We ran r2SCAN + dilute-defect thermodynamics on Al6Re (Cmcm) (0.2 at.% excess Al) (remark: this method missed its lab check on diffusion in compounds; a lower path may exist) and found that its sum of effective formation and migration energies for Re interstitial diffusion along b at 300 °C is 5.27 eV.